Computed values

1. In3SeCl7 (P3m1): hybrid DFT (HSE06) calculated bandgap 3.70 eV
2. NaTlBr2 (R-3m): r2SCAN+rVV10 hull distance 28 meV/atom, cohesive energy 2.96 eV atom⁻¹, calculated density 5.27 g cm⁻³, E_form (SOC) -1.306 eV atom⁻¹
3. monoclinic Ge1 Lu1 Rb1 S3 (P21/m, No. 11): r2SCAN+rVV10 band center ε_4s − E_VBM of occupied Ge states -7.32 eV, Ge 4p PDOS per atom integrated over occupied states 2.1, S 3p PDOS per atom integrated over occupied states 4.7, band center ε_3p − E_VBM of occupied S states -2.67 eV
4. cubic Cu1 Zn1 Zr6 (Pm-3, No. 200): DFT (r2SCAN) mean Zr Bader volume 19.4 Å³, mean Cu Bader volume 23.0 Å³, mean Zn Bader volume 23.2 Å³
5. trigonal Bi6 Co1 Zr10 (P-31m, No. 162): DFT (r2SCAN) mean net atomic charge of Zr from Bader analysis 1.09 e, mean net atomic charge of Co from Bader analysis -1.99 e, mean net atomic charge of Bi from Bader analysis -1.49 e
6. rhombohedral Ni3 O6 Te1 (R-3, No. 148): r2SCAN+U ΔE to next VB (same spin) 0.02 eV
7. tetragonal Ga5 Ti4 Zn1 (P4/m, No. 83): DFT (r2SCAN) avg. Im ε_inter for λ from 800 to 2500 nm 32
8. tetragonal Ga15 In1 Mg4 (P4/mmm, No. 123): DFT (r2SCAN) plasma energy ħω_p 8.41 eV, rms Fermi velocity ⟨v_F²⟩^(1/2) 12.1 ×10⁵ m/s, ρ·λ 8.88 ×10⁻¹⁶ Ω m², ωp,min 7.78 eV, plasma frequency along the direction where it is highest 8.71 eV, ρ × λ (best axis) 8.33 ×10⁻¹⁶ Ω m²